## Ir2GaAl (Fm-3m)
r2SCAN+rVV10, with independent particles results
film k at 193 nm: 1.28
film RI at 193 nm: 2.55
film thickness required to reach an optical density of 3 at 193 nm: 81 nm

## BaBiO2I (Pnma)
r2SCAN with the gap of HSE06, with independent particles results
film k at 193 nm: 1.23
film RI at 193 nm: 2.38

## Ti3Ta2V4WO20 (Cmm2)
r2SCAN+U with the gap of HSE06, with independent particles results
film k at 193 nm: 1.25
film RI at 193 nm: 2.25

## Rh4AgIn5 (P3m1)
r2SCAN, with independent particles results
film k at 193 nm: 1.79
film RI at 193 nm: 1.59
film thickness required to reach an optical density of 3 at 193 nm: 61 nm

## BaSr2Ca2Ge2N6 (C2/m)
r2SCAN with the gap of HSE06, with independent particles results
film k at 193 nm: 1.23
film RI at 193 nm: 2.25

## L12 HfPt3 (Pm-3m)
r2SCAN, with independent particles results
film k at 193 nm: 2.13
film RI at 193 nm: 1.49

## TaSbO4 (Pna21)
r2SCAN+rVV10 with the gap of HSE06, with independent particles results
film k at 193 nm: 1.45
film RI at 193 nm: 2.48

## Gd2Y2O4TeF2 (I4/mmm)
r2SCAN with the gap of HSE06, with independent particles results
film k at 193 nm: 1.16
film RI at 193 nm: 2.18